Task: estimate the r²SCAN result for AlNi3Mn2 [#164].
Answer: Al magnetic moment -0.04 μB

Task: estimate the r2SCAN+U result for PuHgLi2Cl8 [#10].
Answer: Pu magnetic moment 3.86 μB

Task: estimate the r²SCAN result for PdNi6Co5 [#65].
Answer: Pd magnetic moment 0.26 μB

Q: What does r²SCAN give for AmYbRa2O6 [#225]?
A: The Yb magnetic moment is 0.92 μB.